CaGeN₂ [Pna2₁] by a calculation of effective masses (r²SCAN on LDA's structure, without spin-orbit coupling) → electron effective mass in the lightest direction 0.31 m₀, largest principal value of the conduction-band effective mass tensor 0.43 m₀, electron density-of-states effective mass 0.35 m₀, interband spacing to the next-higher band at the electron band edge 0.88 eV, minimum energy separation to the next conduction band for states near the CBM 0.60 eV, average hole effective mass 2.95 m₀